First-principles data

Crystal  Case  Method  Remark  Result
4H-carborundum  interstitial H atom paired with a Ti-on-Si substitution, 4H polytype, charge -1, Cs symmetry, local vibrational mode: the highest of 3, mainly a stretch of Ti-H  r²SCAN  -  fraction of the mode's kinetic energy localized on the defect's H atom 0.98; vibration angle of the defect's H atom with respect to the c-axis 66 deg
isolated neutral Ar–Y diatomic system  lowest-energy electronic state found  scalar-relativistic r2SCAN  -  E_HOMO at R = 0.6 Å -2.83 eV; E_HOMO at R = 0.7 Å -2.37 eV; E_HOMO at R = 0.8 Å -2.69 eV; E_HOMO at R = 0.9 Å -3.09 eV; E_HOMO at R = 1 Å -3.85 eV; E_HOMO at R = 1.1 Å -3.25 eV
Cu3Au-type Rh3Hf  -  RPBE + Boltzmann transport with electron-phonon scattering  the same calculation in r2SCAN missed its lab check on Hall coefficients for a constant mean free path  normal Hall coefficient at 295 K (low field, negative for n-type conduction) 2.78 ×10⁻¹⁰ m³/C; phonon-limited Hall mobility μH at 295 K 21 cm²/(V s)
non-crystalline Si4O5N2  reaction Si-N + HF → Si-F + H-N of one molecule with one Si-N bond, one representative 1.73 Å bond, attacked Si coordinated by 2 O and 2 N, leaving N by 3 Si at 131° and 131° to that bond  r2SCAN+rVV10  a learned potential made the glass; the highest of 2 saddles; rough, as the saddle's unstable mode wasn't resolved; the attacked bond doesn't fully break; a higher saddle may lie on the way  zero-point energy correction to the transition-state energy relative to the free gas and the empty glass 0.08 eV
the reaction CH3F* → CH3* + F* on Mo(321)  -  harmonic transition-state theory on RPBE//rev-vdW-DF2  -  log₁₀ of the forward rate constant kf (s⁻¹) at 200 °C 6.9; log₁₀ of the forward rate constant kf (s⁻¹) at 300 °C 7.7; log₁₀ of the forward rate constant kf (s⁻¹) at 400 °C 8.3; log10 of the reverse rate constant in s⁻¹ at 300 °C, per site at unit coverages -16.5; common logarithm of the reaction probability per molecule striking the surface from the gas at 300 °C -6.7
NH2- and NH-covered beta-phase Si3N4(0001) (6.0 and 6.0 per nm², respectively)  Cl atom (in Cl2H3HfN2; bonded to Hf; accepting an H bond from N; one of 2 alike) of the adsorbed product of the step N-HfCl3* + N2H4 → N-HfCl2(NHNH2)* + HCl (earlier: HfCl4 binds at N-H and loses Cl as HCl), adsorbed at an areal density of 0.67/nm²  PBEsol ΔSCF on r2SCAN+rVV10 geometries  its lab check passed, but had no case like this; the product may have lower forms  Cl 2p3/2 XPS binding energy referred to the vacuum level of the surface before adsorption and calibrated to a single measured peak 202.11 eV
loss of one H atom from adsorbed CH2OH to the Ni(111) surface, leaving CHOH* and H*  -  rev-vdW-DF2  -  C-H bond length in the transition state (breaking bond) 1.55 Å; rigid-slab imaginary frequency at the first-order saddle point, given as a positive number 806 cm-1; net Bader charge of the adsorbate at the transition state -0.18 e; zero-point vibrational energy correction to the forward reaction barrier -0.12 eV
one Ni atom on suspended single-layer 1T-ZrS2 with a closest-spaced pair of V_S, one per face  -  rev-vdW-DF2 on r2SCAN+rVV10 geometries  not checked against measurements; the empty opening is metastable  penetration barrier through the sheet from the landing site 1.30 eV
gas-phase reaction LaH3 + H2O → LaH2(OH) + H2  -  CCSD(T)//PBE0-D3(BJ)  not checked against measurements  reaction enthalpy ΔHr at T = 298 K -184.2 kJ/mol
TS of the ligand exchange GeH4(g) + Al(CH3)3(g) → GeH3CH3(g) + AlH(CH3)2(g)  along the singlet reaction coordinate  ωB97X-D3(BJ)  -  length of the breaking Ge–H bond 1.81 Å; MBO of the breaking Ge–H bond 0.40; length of the breaking Al–C bond 2.10 Å; MBO of the breaking Al–C bond 0.64; incipient Ge–C bond distance 2.34 Å; MBO of the forming Ge–C bond 0.48
initially bare W(110), after adsorbing 28.3 H per nm²  0.85 nm² cell  r2SCAN+rVV10  from a provisional projection  ⟨ICOHP⟩ of intact W–W back bonds, before modification, surface W sites taking up 5 added H -2.60 eV; bond-averaged ICOHP for intact back bonds from surface W with 5 added H to neighboring W, after modification -1.99 eV
TiN(001)/a-HfO2/TiN(001) MIM structure  mean line of the regular Ti atoms inside the electrode in a stack  PBEsol ΔSCF on r2SCAN geometries  one small model of the interface; the stack has a lower, rebuilt form  binding energy of the titanium 2p3/2 core level from the Fermi energy, calibrated using one experimental line 455.61 eV